{"compound": "Y3RhB7", "space_group": "Cmcm", "method": "r2SCAN", "mean Bader charge (Y) [e]": 1.63, "mean Bader charge (Rh) [e]": -0.20, "mean Bader charge (B) [e]": -0.67}
{"compound": "Ni12P5", "space_group": "I4/m", "method": "r2SCAN", "states at the Fermi level [per eV per atom]": 0.55}
{"compound": "Na3PdCr2Se6", "space_group": "C2/m", "method": "r2SCAN", "electron mass (at 2° from a) [m_e]": 0.88, "electron mass (along b) [m_e]": 0.98, "electron mass (at 2° from the normal to the ab plane) [m_e]": 1.6}
{"compound": "MnZnSb", "space_group": "P21/m", "method": "r2SCAN", "states at Fermi level with spin-orbit coupling [per eV per atom]": 0.40}